Computed values

compound, space group, method, remark, ΔH_mix relative to Ge2Bi2Te5 (Cm) and Ge2Sb2Te5 (Cm) [meV per atom]
monoclinic Ge2BiSbTe5, Cm, LDA, doubtful: the cell and its end members may not have kept one structure, 2.262